Simulation summary

We ran PBE on ordered PbS0.5Se0.5 in R-3m and found that its Voigt–Reuss–Hill shear modulus is 28.49 GPa, its aggregate Young's modulus Y (VRH) is 71.74 GPa, its stiffness matrix element C11 is 85.49 GPa, its stiffness matrix element C12 is 26.36 GPa and its stiffness matrix element C13 is 37.21 GPa. When ordered ZnSn0.5Ge0.5O3 in R3 is calculated with SevenNet-0 (machine-learned potential) (remark: without LO-TO splitting), the highest phonon wavenumber at q = 0 (without LO–TO splitting) is 607 cm⁻¹.